Computed values

Within DFT-r2SCAN, a neutral vacancy on the selenium sublattice in Sr$_4$As$_2$Se (space group #122) (Se-rich) is found to have an E$_{form}$ of 5.00 eV.
Ba3Fe2O7 (space group Ccce) was studied in r2SCAN+U, where its volume equals 14.1 Å³ per atom.
Within DFT-r2SCAN, PdPtGa (space group Pnma) is found to have a total magnetic moment per atom of 0.00 μB per atom.
HfBaSe$_3$ (space group #62) (start: r²SCAN) was studied in G0W0@r2SCAN, where its lowest direct QP gap from one-shot GW starting from r2SCAN equals 1.44 eV and its minimum direct gap minus fundamental gap from G0W0 on top of r2SCAN equals 0.00 eV.
Within r2SCAN+rVV10, Ra$_3$Ge$_2$Si$_2$Se (space group #62) is found to have a heat of formation of -0.90 eV/atom.
Within r2SCAN+rVV10, Bi$_2$Sr$_3$O (space group #63) is found to have a lowest energy change on exchanging the positions of two dissimilar atoms of 3.22 eV.
Zr36Ga18N19 (space group P-6m2) was studied in DFT-r2SCAN, where its total magnetic moment per atom equals 0.00 μB per atom.
Be$_2$SiC$_2$ (space group #185) was studied in DFT-HSE06, where its calculated minimum direct band gap equals 3.94 eV.
Within DFT-r2SCAN, Mo$_2$Mg$_2$C (space group #164) is found to have a volume of 15.9 Å³ per atom.
Within PBE0, Ga$_2$CuLi$_4$SbS$_8$ (space group #111) is found to have a total magnetic moment per atom of 0.00 μB per atom.
Within vdW-DF-cx, IrBaSi (space group #129) is found to have a maximum local magnetic moment of 0.05 μB, a magnetization of 0.04 T and an absolute value of the spin polarization at E$_F$ of 29 %.
Al$_4$V (space group #12) was studied in DFT-r2SCAN, where its volume equals 14.8 Å³ per atom.
Within DFT-r2SCAN, lead(IV) sulfide (PbS$_2$) (space group #140) is found to have a volume of 23.8 Å³ per atom.
ytterbium pyrogermanate (Yb$_2$Ge$_2$O$_7$) (space group #227) was studied in DFT-r2SCAN (remark: the magnetic order is undecided), where its maximum local magnetic moment equals 0.91 μB, its magnetization equals 0.20 T and its E(lowest non-FM order) − E(FM) equals 1 meV per magnetic atom.
Within DFT-r2SCAN, the (01-12) surface of LuTa2B6 (space group R-3m) is found to have an E$_{surf}$ of 2.39 J/m².
K2Sr2Mg5TiSb8O30 (space group P3) was studied in DFT-r2SCAN, where its volume equals 13.2 Å³ per atom.